Calculated properties

methylated amorphous SiO2 (a model of SiOCH), with 2.8 Si-CH3 and 1.4 OH per nm², carrying the product of C-H* + RuO4 → C-(RuO4·H)*, reaction RuO2(OH)(μ-O)* + H2 → RuHO2(μ-O)* + H2O, 1.45 nm² cell, gas at 10 Pa / transition-state theory on optB88-vdW//r²SCAN+rVV10 (remark: not checked against measurements; one patch of a glass that a learned potential made; the slab may have a lower form; with estimated vibrations) / decadic logarithm of the rate coefficient in s⁻¹ for reaction out of the adsorbed state at 250 °C: -2.5
a-Al<sub>2</sub>O<sub>3</sub> (7.2 OH/nm²), reaction O-H* + Ru(tmm)(CO)3 → O-Ru(CO)3(tmm·H)* (Ru(tmm)(CO)3 = tricarbonyl(trimethylenemethane)ruthenium) at a full inhibitor layer of acetic acid (bound by AcOH + OH* → C2H3O2* + H2O; 5.4 per nm²), 1.11 nm² periodic slab, gas held at 10 Pa / transition-state theory on ωB97M-V//r²SCAN+rVV10 (remark: not checked against measurements; a surface atom is drawn up, over an unknown barrier; from a constrained structure, not a true saddle; one patch of a glass that a learned potential made; the reference layer relaxed to a lower form; the slab has a lower form; with estimated vibrations) / decadic logarithm of the rate coefficient in s⁻¹ for reaction out of the adsorbed state at 250 °C: -27.2
bare (110) face of tungsten, reaction [O]* + Hf(NMe2)4 → NMe2* + [O]Hf(NMe2)3 (Hf(NMe2)4 = tetrakis(dimethylamido)hafnium) at a full inhibitor layer of butanoic acid (bound by nPrCOOH → C4H7O* + O* + ½ H2; 4.0 per nm²), 1.48 nm² periodic slab, gas held at 10 Pa / transition-state theory on rev-vdW-DF2//r²SCAN+rVV10 (remark: not checked against measurements; an upper limit; from a constrained structure, not a true saddle; the true top may be higher; with estimated vibrations) / decadic logarithm of the rate coefficient in s⁻¹ for reaction out of the adsorbed state at 250 °C: -11.4
a-HfO<sub>2</sub> (6.7 OH/nm²), reaction [C5H7O2]* + Hf(NEtMe)4 → NEtMe* + [C5H7O2]Hf(NEtMe)3* (Hf(NEtMe)4 = tetrakis(ethylmethylamido)hafnium) at a full inhibitor layer of acetylacetone (enol) (bound by Hacac + OH* → C5H7O2* + H2O; 3.3 per nm²), less one molecule per cell,, 1.19 nm² periodic slab, gas held at 10 Pa / transition-state theory on optB88-vdW//r²SCAN+rVV10 (remark: not checked against measurements; crowded by its periodic images; from a constrained structure, not a true saddle; one patch of a glass that a learned potential made; with estimated vibrations) / decadic logarithm of the rate coefficient in s⁻¹ for reaction out of the adsorbed state at 250 °C: -15.2
bare (0001) face of ruthenium, reaction Ru(dmbd)(CO)3 → Ru(dmbd)(CO)2* + CO* (Ru(dmbd)(CO)3 = tricarbonyl(2,3-dimethylbutadiene)ruthenium) at a full inhibitor layer of acetic acid (bound by AcOH → C2H3O2* + ½ H2; 7.6 per nm²), 1.57 nm² periodic slab, gas held at 10 Pa / transition-state theory on rev-vdW-DF2//r²SCAN+rVV10 (remark: not checked against measurements; a surface atom is drawn up, over an unknown barrier; from a constrained structure, not a true saddle; other bonds change too; the inhibitors move aside, over an unknown barrier; the top may be a constrained point on the way into the layer; with estimated vibrations) / decadic logarithm of the rate coefficient in s⁻¹ for reaction out of the adsorbed state at 250 °C: -40.0
bare (110) face of molybdenum, reaction Mo(PhEt)2 → Mo(PhEt)* + PhEt* (Mo(PhEt)2 = bis(ethylbenzene)molybdenum) at a full inhibitor layer of butanethiol (bound by BuSH → C4H9S* + ½ H2; 5.9 per nm²), 1.54 nm² periodic slab, gas held at 10 Pa / transition-state theory on rev-vdW-DF2//r²SCAN+rVV10 (remark: not checked against measurements; a surface atom is drawn up, over an unknown barrier; from a constrained structure, not a true saddle; the top may be a constrained point on the way into the layer; with estimated vibrations) / decadic logarithm of the rate coefficient in s⁻¹ for reaction out of the adsorbed state at 250 °C: -74.2
bare Cu(111), reaction Hf(NMe2)4 → Hf(NMe2)3* + NMe2* (Hf(NMe2)4 = tetrakis(dimethylamido)hafnium) at a full inhibitor layer of ethanol (bound by EtOH → C2H5O* + ½ H2; 4.7 per nm²), less one molecule per cell,, 1.48 nm² cell, gas at 10 Pa / transition-state theory on optB88-vdW//r²SCAN+rVV10 (remark: not checked against measurements; an unconfirmed saddle; the inhibitors move aside, over an unknown barrier; with estimated vibrations) / decadic logarithm of the rate coefficient in s⁻¹ for reaction out of the adsorbed state at 250 °C: 3.9
non-crystalline Si<sub>3</sub>N<sub>4</sub> with 4.3 surface NH<sub>2</sub> and 4.3 surface NH per square nanometer, reaction OctSH → C8H17S* + H* (by S-H scission, opening one of the surface's Si-N bonds; OctSH = 1-octanethiol), 2.33 nm² periodic slab, gas held at 10 Pa / transition-state theory on optB88-vdW//r²SCAN+rVV10 (remark: r2SCAN+rVV10 missed its lab check on sticking probabilities; its edge-sharing tetrahedra may be unusually reactive; one patch of a glass that a learned potential made; the slab has a lower form; with estimated vibrations) / decadic logarithm of the rate coefficient in s⁻¹ for reaction out of the adsorbed state at 250 °C: 1.8
bare (100) face of TiN, reaction Mo(NtBu)2(NMe2)2 → Mo(NtBu)2(NMe2)* + NMe2* (Mo(NtBu)2(NMe2)2 = bis(tert-butylimido)bis(dimethylamido)molybdenum) at a full inhibitor layer of trimethoxy(propyl)silane (bound by Si(nPr)(OMe)3 → SiC5H13O2* + CH3O*; 1.7 per nm²), 1.78 nm² periodic slab, gas held at 10 Pa / transition-state theory on optB88-vdW//r²SCAN+rVV10 (remark: not checked against measurements; its electronic state is in doubt; with estimated vibrations) / decadic logarithm of the rate coefficient in s⁻¹ for reaction out of the adsorbed state at 250 °C: -12.0